Simulation summary

Calculations on RbAc2I7 (space group Cmmm) with r2SCAN+rVV10 yield a band centre from the valence band top (filled shells, I 5p) of -1.66 eV.
Calculations on MgZnAl3 (space group P21/m) with DFT-r2SCAN yield a mean Bader basin volume (Mg) of 6.9 Å³, a mean Bader basin volume (Zn) of 25.8 Å³ and a mean Bader basin volume (Al) of 18.2 Å³.
With r2SCAN+rVV10, we obtain for C8H4F3N (space group P21/c) a nearest neighbours (C–H) of 1.08 Å, a nearest neighbours (C–N) of 1.16 Å, a nearest neighbours (C–F) of 1.35 Å and a nearest neighbours (C–C) of 1.38 Å.
Calculations on Ca2AsCl (space group C2/c) with r2SCAN+rVV10 yield an electron effective mass of 0.47 m_e.